{"compound": "LaAgCuGe2", "space_group": "I-4m2", "system": "(100) surface, 4.3 Å film", "method": "PBEsol", "work function Φ [eV]": 3.9}